DFT results

LDA gives TiZrBa2O6 (Fm-3m) (under uniaxial strain of -1% in the [110] direction) (remark: doubtful) a hole effective mass (harmonic mean over directions) of 1.159 m_e.

rSCAN gives TiSiC2 (P3m1) (remark: doubtful) a hole effective mass (harmonic mean over directions) of 0.751 m_e.

PBEsol predicts that TaNaS3 (R3c) has a hole effective mass (harmonic mean over directions) of 0.794 m_e.

WC predicts that CuBaSeF (P4/nmm) has a hole effective mass (harmonic mean over directions) of 0.690 m_e.